{"formula": "h-boron nitride", "case": "Mg-for-B substitution (MgB), at the measured lattice, charge +1, spin 1, about C3v symmetry, nucleus: N with 3 B at 1.44 to 1.45 Å, 2.42 Å from the atom with the most spin, mean of 6 alike", "xc": "DD-PBE0 on HSE06 geometries", "¹⁴N isotropic hyperfine coupling constant [MHz]": 3.47, "nitrogen-14 anisotropic hyperfine parameter (A∥ − a)/2 [MHz]": 1.13, "¹⁴N nuclear quadrupole coupling constant [MHz]": 0.20, "N↑ − N↓ in the atom's Voronoi cell [electrons]": 0.036}
{"formula": "aluminium nitride (AlN)", "case": "Si-for-Al substitution paired with an O-for-N substitution (SiAl–ON), charge +1, spin 1/2, about Cs symmetry, nucleus: N with 1 Si at 1.78 Å and 3 Al at 1.91 to 1.95 Å, 1.78 Å from the atom with the most spin", "xc": "PBEsol on HSE06 geometries", "remark": "this charge is never the stable one", "¹⁴N isotropic hyperfine coupling constant [MHz]": 28.2, "nitrogen-14 anisotropic hyperfine parameter (A∥ − a)/2 [MHz]": 3.42, "¹⁴N nuclear quadrupole coupling constant [MHz]": 0.92, "N↑ − N↓ in the atom's Voronoi cell [electrons]": 0.078}
{"formula": "gallium(III) nitride (GaN)", "case": "Be-for-Ga substitution paired with a B-for-Ga substitution (BeGa–BGa), charge 0, spin 1/2, about Cs symmetry, nucleus: N with 1 B at 1.60 Å and 2 Ga at 2.01 Å, with the most spin", "xc": "DFT-HSE06", "¹⁴N isotropic hyperfine coupling constant [MHz]": 33.0, "nitrogen-14 anisotropic hyperfine parameter (A∥ − a)/2 [MHz]": 37.9, "¹⁴N nuclear quadrupole coupling constant [MHz]": 4.02, "quadrupolar asymmetry parameter ηQ": 0.33, "N↑ − N↓ in the atom's Voronoi cell [electrons]": 0.812, "local s-channel spin population (PAW-sphere projection) [electrons]": 0.022}
{"formula": "β-trisilicon tetranitride", "case": "Ag-for-Si substitution (AgSi), charge -1, spin 1, about Cs symmetry, nucleus: N with 2 Si at 1.64 to 1.66 Å and 1 Ag at 2.02 Å, 2.02 Å from the atom with the most spin, mean of 2 alike", "xc": "DFT-HSE06", "¹⁴N isotropic hyperfine coupling constant [MHz]": 6.30, "nitrogen-14 anisotropic hyperfine parameter (A∥ − a)/2 [MHz]": 2.74, "¹⁴N nuclear quadrupole coupling constant [MHz]": -1.63, "quadrupolar asymmetry parameter ηQ": 0.54, "N↑ − N↓ in the atom's Voronoi cell [electrons]": 0.170, "local s-channel spin population (PAW-sphere projection) [electrons]": 0.006}